formula & space group & method & mean atomic volume [A^3/atom] \\
\hline
calcium polonide & P6₃/mmc, No. 194 & r2SCAN+rVV10 & 34.5 \\
FeMnSi₂ & P2₁, No. 4 & r2SCAN & 11.3 \\